Simulation summary

Crystal; Symmetry; Case; Method; Phonon thermal conductivity in the a direction inside one 100 nm grain [W/(m·K)]; Lattice thermal conductivity along the b axis within a single 100 nm grain [W/(m·K)]; Grain-interior phonon thermal conductivity parallel to c at 100 nm grain size [W/(m·K)]
Hf3Ni4Sb2As2; I-42m; at 300 K; r2SCAN; 3.9; 3.9; 3.4
La₃AlCrS₇; No. 4; 300 K; r2SCAN; 0.69; 0.95; 0.72
SmMnSbO; P4/nmm; at 300 K; r2SCAN; 5.2; 5.2; 1.4
Rb₂NaAl₃F₁₂; No. 11; 300 K; r2SCAN; 1.1; 1.9; 1.4
MgIn2TiO6; R3; at 300 K; r2SCAN; 4.6; 4.6; 4.4
Sr₂Bi₂O₂S₃; No. 12; 300 K; r2SCAN; 0.94; 2.5; 0.76
ZrSe2S; P21/m; at 300 K; r2SCAN+rVV10; 2.7; 4.3; 0.43
Sr₅Se₄S; No. 139; 300 K; r2SCAN+rVV10; 7.4; 7.4; 4.4
ZnIrAsO6; P-31c; at 300 K; r2SCAN; 5.6; 5.6; 2.8
ZnVO₃; No. 63; 300 K; r2SCAN+U; 4.2; 3.4; 6.0
Ca₂TeO₅; No. 15; 300 K; r2SCAN; 3.2; 2.9; 4.2
GaSiSe; No. 166; 300 K; r2SCAN+rVV10; 16; 16; 0.82